Computed values

Crystal; Symmetry; Method; Number of electrons in occupied 4p states per Ga atom; Number of electrons in occupied 6s states per Bi atom; DOS-weighted average of E − E_F over occupied Bi 6s states [eV]; Number of electrons in occupied 6p states per Bi atom; DOS-weighted average of E − E_F over occupied Bi 6p states [eV]
BiGaIn; I4mm; r2SCAN+rVV10; 1.7; 1.8; -10.63; 2.9; -2.94